Computed values

Q: What does GLLB-SC give for Rb2KRhF6 (Fm-3m, No. 225)?
A: The computed Eg is 4.2 eV.

Q: What does HSE06 give for TaNb5AsP5 (Imm2, No. 44)?
A: The computed Eg is 0.0 eV.

Task: estimate the r2SCAN result for Mg2ZnO3 (P-6m2) (+1% biaxial strain in the (0001) plane).
Answer: computed Eg 2.4 eV

Q: What does HSE06 give for InAu2Sb (P1)?
A: The computed Eg is 0.0 eV.

Q: What does LDA give for KRhF6 (R-3, No. 148) (at 15 GPa)?
A: The computed Eg is 0.0 eV.

Task: estimate the HSE06 result for Y6WO12 (R-3, No. 148).
Answer: computed Eg 4.7 eV

Task: estimate the HSEsol result for Hg2Cd3S5 (R3m, No. 160).
Answer: computed Eg 1.2 eV

Task: estimate the SOGGA result for Ti2Cr (Cmcm, No. 63) ((001) in-plane biaxial strain of -1.5%).
Answer: computed Eg 0.0 eV

Task: estimate the r2SCAN result for BeCdSeTe (Pmm2).
Answer: computed Eg 1.5 eV

Task: estimate the r2SCAN result for RbMgH3 (R-3m).
Answer: computed Eg 3.4 eV

Task: estimate the r2SCANh result for NaCaLuH6 (P-6, No. 174) ((0001) in-plane biaxial strain of -1%).
Answer: computed Eg 4.3 eV

Q: What does LDA+SOC give for Au2Ag2Al (I4/mmm, No. 139) (in the Pd2Ag2Al lattice)?
A: The computed Eg is 0.0 eV.

Task: estimate the MN15-L result for LiNbO2 (P6_3/mmc, No. 194) ((11-20) in-plane biaxial strain of +1.6%).
Answer: computed Eg 1.8 eV

Q: What does HSE06 give for ZrOsSn (P-62m, No. 189)?
A: The computed Eg is 0.0 eV.

Task: estimate the r2SCAN+D3(BJ)-ATM result for A15 V3Si (Pm-3n, No. 223).
Answer: computed Eg 0.0 eV
Experiment gives it a band gap of 0 eV (a metal, no gap).

Task: estimate the HSE06 result for BaVNiAs2 (I-4m2, No. 119) (in the BaVNiP2 lattice).
Answer: computed Eg 0.0 eV